Computed values

SCAN+rVV10 gives Ni2P (I4/mcm, tetragonal) a formation enthalpy of -0.28 eV per atom. When Ni2P (P-62m) is measured, the formation enthalpy is -44 kcal/mol (298 K).